crystal  case  functional  result
LaFI2  sheet  DFT (LDA)  calculated smallest direct gap 2.800 eV
PbAt2  sheet, 180°-twisted bilayer, At-on-At stacking  SCAN+rVV10  calculated smallest direct gap 2.283 eV
calcium indium sulfide (Ca2In2S5)  sheet, bilayer, parallel stacking, S over In  HSE06+D3  calculated smallest direct gap 1.829 eV; binding energy of the two layers 0.203 J/m²
SnAt2  sheet, 180°-twisted bilayer, At-on-At stacking  DFT (LDA)  calculated smallest direct gap 1.626 eV
CaTlSCl  sheet  hybrid DFT (HSE06)  calculated smallest direct gap 4.018 eV
boron monoselenide (BSe)  sheet  MS-B86bl  calculated smallest direct gap 3.676 eV
lead bismuth sulfide (Pb2Bi2S5)  sheet, 180°-twisted bilayer, S-on-S stacking  hybrid DFT (HSE06)  calculated smallest direct gap 1.426 eV
GeSb2Se4  sheet  hybrid DFT (HSE06)  calculated smallest direct gap 0.656 eV